Computed values

Crystal & Case & Functional & Remark & Result \\
\hline
germanium vacancy (V_Ge) near the interface of SiO$_2$ with (001)-oriented Si$_{0.75}$Ge$_{0.25}$ biaxially strained to match silicon & depth in Si$_{0.75}$Ge$_{0.25}$ = 2.1 Å relative to interface 1, first-shell neighbours 1×Ge, 3×Si & HISS & one site in one model; the defect moves or rebonds away from this site; includes a wider rearrangement of the stack; the same calculation in HSE06 missed its lab check & (0/-2) charge transition level above the VBM of Si$_{0.75}$Ge$_{0.25}$ 1.09 eV \\
missing silicon atom near the interface of pseudomorphic Si$_{0.75}$Ge$_{0.25}$ on Si(001) & 3.4 Å deep in Si$_{0.75}$Ge$_{0.25}$, measured from interface 1, 4-fold coordinated by Si & r²SCAN & one site in one model; one charge is only metastable; a nearby site is lower; a lower state of another sort isn't counted; the same calculation in HSE06 missed its lab check & (+1/0) charge transition level above the VBM of Si$_{0.75}$Ge$_{0.25}$ -0.23 eV; (-1/-2) charge transition level above the VBM of Si$_{0.75}$Ge$_{0.25}$ -0.08 eV \\
O vacancy with added 2 H near the interface of HfO2/SiO2 on Si0.75Ge0.25(001) strained to Si & within the amorphous SiO$_2$ network, 0.1 Å beyond interface 1, where the upper (001) surface of Si$_{0.75}$Ge$_{0.25}$ joins it & r²SCAN & one site in one model; one charge is only metastable; the passivant doesn't stay bonded at the defect; the same calculation in HSE06 missed its lab check & (+1/0) charge transition level above the VBM of Si$_{0.75}$Ge$_{0.25}$ -2.80 eV \\